{"formula": "Rb2InSbTe4", "sg": "P2/m, no. 10", "xc": "DSH", "theoretical band gap [eV]": 1.0}
{"formula": "PbZn4Se5", "sg": "Imm2, no. 44", "xc": "revM06", "theoretical band gap [eV]": 3.1}
{"formula": "Ti2MoNi", "sg": "Fm-3m, no. 225", "case": "cell parameters taken from Ti2MoAl", "xc": "DFT-r2SCAN", "density of states within about 0.2 eV of the Fermi level [states/eV per atom]": 0.507, "mean Fermi velocity [10⁵ m/s]": 3.262, "spin polarisation near the Fermi level [%]": 13.70, "largest spin moment on one atom [μB]": 0.297}
{"formula": "Cd3BeS3Te", "sg": "R3m, no. 160", "xc": "TASK", "theoretical band gap [eV]": 2.5}